HSE06 gives Hf on Al's site next to interstitial H in wurtzite AlN in P63mc (in its lowest form at each charge) (remark: not checked against measurements) a P$_{min}$ (q = 0), lowest principal value of the elastic dipole tensor P$_{ij}$ (P > 0 for expansion) of 13.2 eV, a middle principal value of the elastic dipole tensor P$_{ij}$ at q = 0 (positive = expands the crystal) of 13.5 eV and a largest eigenvalue of the defect force-dipole tensor at charge 0 (positive when the defect expands the lattice) of 16.8 eV. LAK on r2SCAN geometries gives InAlP2 (P-4m2) with Cd on 3.12% of the In sites (3.4×10²⁰ cm⁻³) (ordered alloy, periodic array of neutral dopants, at the undoped r2SCAN lattice, no spin-orbit coupling) (remark: the same calculation in HSE06 missed its lab check) a calculated dopant-induced band-gap change ΔE$_{g}$ between host-derived band edges of -0.048 eV.